Simulation summary

Compound  Symmetry  System  Theory  Remark  Result
BeCdSn2As4  I-4  indium at the cadmium position (In_Cd), in the growth that favours it most  r2SCAN+rVV10 with HSE06 band edges  further charges may be stable  formation energy in the +1 charge state with the Fermi level at the valence band maximum -0.42 eV; formation energy in the 0 charge state with the Fermi level at the valence band maximum 0.41 eV
Sc2TeS2  Immm  magnesium at the scandium position (Mg_Sc)  r2SCAN+rVV10 with HSE06 band edges  further charges may be stable  unpaired electron count at charge 0 1; unpaired electron count at charge -1 0.00